DFT results

rev-vdW-DF2//r2SCAN+rVV10 predicts that the reaction Zr* + 4 F* + 2 CF3COOH(g) → ZrF2(CF3COO)2(g) + 2 HF(g) at the added Zr atom (originally bonded to 6 F) on (100) surface of β-ZrF$_{4}$ with one ZrF$_{4}$ unit added (1.54 nm^2 surface supercell) (remark: r2SCAN+rVV10 missed its lab check on which materials etch) has an overall reaction energy per atom removed of 1.90 eV. r2SCAN+rVV10 predicts that the reaction Cu* + Cl* + Hacac(g) → Cu vacancy + Cu(acac)(g) + HCl(g) at a top Cu atom (originally bonded to 3 Cl) on (110) CuCl surface (1.60 nm^2 surface supercell) (remark: this method missed its lab check on which materials etch; the whole slab distorted, so it may not be the real surface) has an overall reaction energy per atom removed of 3.10 eV. ωB97M-V//r2SCAN+rVV10 predicts that the reaction Zr* + 4 F* + 4 Hhfac(g) → Zr vacancy + Zr(hfac)4(g) + 4 HF(g) at a top Zr atom (originally bonded to 6 F; already out on the surface, 6.4 Å from its lattice site) on fluorinated monoclinic ZrO2(-111), with 18.0 F per nm² (in a rebuilt form of the surface, 1.33 nm² cell) (remark: r2SCAN+rVV10 missed its lab check on which materials etch; the last uptake includes an O atom's return to its site; the surface has many rebuilt forms, and lower ones may exist; the surface is metastable, as it has a lower form) has an overall reaction energy per atom removed of 1.74 eV. rev-vdW-DF2//r2SCAN+rVV10 predicts that the etch reaction CaF2(s) + 2 pyridine(g) → CaF2(py)2(g) (py = pyridine) of CaF$_{2}$ in its bulk form (Fm-3m) (remark: only r2SCAN+rVV10 has a lab check's verdict) has an overall reaction energy per atom removed of 2.20 eV.